Simulation summary

[hybrid DFT (HSE06)] orthorhombic NiMnGe in Pnma, (0 0 1) slab, 14.0 Å thick film: net spin moment = 1.2 μ_B/atom
[r²SCAN+rVV10+SOC] tetragonal YSr4Se5 in I4/m, Te-on-Se substitution (Te(Se)) (next to 4 Sr and 2 Y), 1 out of 15: density of states within about 0.4 eV of the Fermi energy = 0.260 states/eV per atom
[SevenNet-0 (machine-learned potential)] orthorhombic HgCd2Se2Te in Imm2, S-on-Te substitution (S(Te)), 1 out of 5: ΔE_sub = -0.1 eV
[PET-OMat-S (machine-learned potential)] tetragonal Al4Cu15Ag in P4/mmm: Voigt–Reuss–Hill shear modulus = 45.34 GPa, isotropic Young's modulus in the Voigt–Reuss–Hill (VRH) scheme = 121.5 GPa, c11 = 153.8 GPa, c12 = 112.8 GPa, c13 = 112.7 GPa, c33 = 152.7 GPa
[HSE06+D3] monoclinic CdCaI4 in C2/m, freestanding sheet, 2 monolayers (remark: doubtful): electron band mass = 0.44 m_e
[r²SCAN+rVV10] β-AuTi3 in Pm-3n, Li-on-Ti substitution (Li(Ti)), 1 out of 24 (remark: doubtful: it includes the strain energy of another functional's geometry): ΔE_sub = 1.5 eV
[PET-OMat-S (machine-learned potential)] tetragonal GaNi2V in P4/mmm: c44 = 111.6 GPa, Poisson's ratio (Voigt–Reuss–Hill average) = 0.314, polycrystalline longitudinal elastic wave velocity vl = 5.771 km/s, polycrystalline shear wave velocity = 3.005 km/s, Debye temperature derived from elastic moduli = 436.1 K
[hybrid DFT (HSE06)] hexagonal Al6Zn3La2 in P-62m, (10-10) slab, 6.7 Å thick film: density of states within about 0.2 eV of the Fermi energy = 0.510 states/eV per atom